{"formula": "ZnO", "sg": "F-43m", "xc": "a symmetry test for polarity (on r2SCAN+rVV10's structure)", "intrinsic coercive electric field E_c [MV/cm]": 0}